Simulation summary

1. ZrSe (Cmcm): HSE06 (remark: doubtful: it includes the strain energy of another functional's geometry) relative total energy (P-6m2 phase taken as zero) 111.1 meV per atom